First-principles data

When a C atom (in C11H20O2; bonded to O and 2 C, and to C of the surface) of reacted 2,2,6,6-tetramethyl-3,5-heptanedione (enol) (turned into C12H23O2 (with CH3 from the slab, on Si)) on amorphous SiO2 surface with Si-CH3 species at an areal density of 4.1 nm⁻² (surface concentration Γ = 0.34 nm⁻²) is calculated with PBEsol ΔSCF on r2SCAN+rVV10 geometries (remark: its lab check passed, but had no case like this; one small patch, and a learned potential made the glass; other products may be lower), the C 1s core-level binding energy (CLBE, from the surface's pre-adsorption vacuum level, aligned to one measured peak) is 291.60 eV.
When a C atom (in C8H13Pt; bonded to 3 C and Pt) of the adsorbed product of the step Pt(MeCp)Me3 → Pt(MeCp)Me2* + Me* on Ru(0001), with a quarter layer of O in hcp hollows (2×2) (coverage 0.99 per nm²) is calculated with r2SCAN ΔSCF on r2SCAN+rVV10 geometries (remark: its lab check passed, but had no case like this; the product may have lower forms), the C 1s XPS peak position on a Fermi-referenced binding-energy scale calibrated with one measured line is 284.80 eV.
When a C atom (bonded to 3 H and C; one of 4 alike) of intact adsorbed Si(OEt)4 on OH-terminated amorphous HfO2 (6.7 OH nm⁻²) (surface concentration Γ = 0.84 nm⁻²) is calculated with r2SCAN ΔSCF on r2SCAN+rVV10 geometries (remark: its lab check passed, but had no case like this; one small patch, and a learned potential made the glass; a bond of the surface opens), the C 1s core-level binding energy (CLBE, from the surface's pre-adsorption vacuum level, aligned to one measured peak) is 289.69 eV.
When a C atom (in CO; bonded to O, and to 3 Mo of the surface) of reacted tricarbonyl(2,3-dimethylbutadiene)ruthenium (split into C8H10O2Ru (on Mo and O) and CO (on Mo)) on Mo(110) surface with a 1/2 ML (2×1) oxygen overlayer in threefold sites (surface concentration Γ = 0.89 nm⁻²) is calculated with r2SCAN ΔSCF on r2SCAN+rVV10 geometries (remark: its lab check passed, but had no case like this; other products may be lower), the C 1s XPS peak position on a Fermi-referenced binding-energy scale calibrated with one measured line is 285.30 eV.